r2SCAN run on Y2Mg4Cd2Te in I4/mmm finished: share of sunlight that a flat surface absorbs = 29 %, plasmonic quality −ε1/ε2 at 800 nm = 0.30, reflectance at 800 nm = 66 %, transmittance of daylight through a film 10 nm thick = 18 %
Boltzmann equation in PET-MAD, on a structure that the potential relaxed and DFT didn't run on Cu2ZnTiSe4 in I-4, temperature: 300 finished: share of the lattice thermal conductivity that is tunnelling between modes at 300 K by the Boltzmann equation in a learned potential = 3 %, share of the heat-carrying phonons' scattering that is by four-phonon collisions at 300 K by the Boltzmann equation in a learned potential = 19 %, free path beyond which half of the heat is carried at 300 K by the Boltzmann equation in a learned potential = 126.6 nm
HSE06 run on antimony trifluoride in Pnma finished: calculated least direct gap = 5.83 eV
r2SCAN+rVV10 run on cesium mercury selenide (Cs6HgSe4) in P63mc (remark: without LO-TO splitting) finished: top optical phonon = 146 cm⁻¹
r2SCAN+rVV10 run on protactinium gallium antimonide (Pa2GaSb3) in P-4m2 finished: net moment = 0.00 μB per atom
r2SCAN+rVV10, from the optical spectrum run on Au4Sn5 in Imm2 finished: plasma energy of the free electrons = 5.69 eV
isotropic Eliashberg theory in PBEsol run on Ru-Sn compound RuSn2 in Fm-3m finished: superconducting temperature by isotropic Eliashberg theory = 8.0 K
PBEsol run on TaIr2Zn in I4/mmm finished: phonon-limited resistivity at 300 K along the best direction = 4.03 μΩ cm, ratio of the highest to the lowest resistivity by direction = 5.93, phonon-limited resistivity at 77 K by Ziman's formula = 1.64 μΩ cm, rise of the phonon-limited resistivity with temperature at 300 K = 0.352 % per K, Drude lifetime of the electrons at 300 K = 17.1 fs, plasma energy in PBEsol = 5.63 eV
r2SCAN+rVV10 run on AlCsSe4Si in I-4 finished: density = 3.91 g/cm³, cohesive energy = 3.93 eV/atom
isotropic Eliashberg theory in PBEsol run on Mg-Ga compound MgGa2 in P-62m finished: superconducting temperature by isotropic Eliashberg theory = 1.2 K
r2SCAN run on bismuth aluminum sulfide (BiAl2S4) in P4/nnc finished: volume = 24.8 Å³ per atom
r2SCAN run on YPtSi in I41md finished: volume = 20.0 Å³ per atom
r2SCAN run on zirconium titanium oxide (ZrTi2O6) in P42/mnm finished: net moment = 0.00 μB per atom
r2SCAN, harmonic run on zinc hexafluorostannate in R-3 finished: lowest optical phonon at Γ (negative if imaginary) by r2SCAN = 122 cm⁻¹, highest phonon at Γ without the LO shift by r2SCAN = 617 cm⁻¹, lowest phonon among the waves that double the cell (negative if imaginary) by r2SCAN = 55 cm⁻¹, most imaginary phonon (negative, or 0 if there is none) by r2SCAN = 0 cm⁻¹, top of the phonon spectrum by r2SCAN = 644 cm⁻¹, mean phonon frequency by r2SCAN = 280 cm⁻¹
DD-r2SCANH with spin-orbit coupling run on potassium magnesium tin sulfide (K2MgSnS4) in P2/m finished: calculated band gap = 2.60 eV
r2SCAN+rVV10 run on mercury selenide (Hg9Se) in R-3m finished: net moment = 0.00 μB per atom
r2SCAN run on NaZnSb in P4/nmm finished: density = 4.80 g/cm³, energy above competing phases = 9 meV/atom, cohesive energy = 2.11 eV/atom, states at Fermi level = 0.08 per eV per atom
r2SCAN run on W3NiP2 in P21/m finished: density = 13.91 g/cm³, energy above competing phases = 219 meV/atom, cohesive energy = 6.01 eV/atom, states at Fermi level = 0.58 per eV per atom
PBEsol run on lanthanum silver niobium oxide (LaAgNb4O12) in P2 finished: volume = 13.2 Å³ per atom
r2SCAN run on strontium gallium aluminum oxide (SrGaAlO4) in P21 finished: energy of formation = -2.88 eV per atom
r2SCAN run on scandium gallium oxide (ScGaO3) in P63/mmc finished: electronic permittivity = 4.12, lowest optical vibration at Γ = 115 cm⁻¹, highest vibration at Γ, with the longitudinal shift = 720 cm⁻¹, mean frequency of the polar vibrations = 184 cm⁻¹
r2SCAN with spin-orbit coupling run on lead bismuth chloride (Pb2BiCl) in P63/mmc finished: inversion energy by r2SCAN (negative if inverted) = -1.58 eV
DD-r2SCANH run on MgNa2O4Si in Pna21 finished: excess of the least direct gap over the band gap by DD-r2SCANH = 0.01 eV
r2SCAN run on BaTlIn2Pb in I-4m2 finished: highest vibration at Γ, without the longitudinal shift = 158 cm⁻¹, lowest optical vibration = 35 cm⁻¹, frequency of Ba in step with its own copies = 49 cm⁻¹